Computed values

Calculations on In2Al2AsSb3 [Pm, #6] with DFT (PBE) yield a cell parameter a of 8.982 angstrom, a cell length b of 4.458 angstrom and a c of 12.54 angstrom.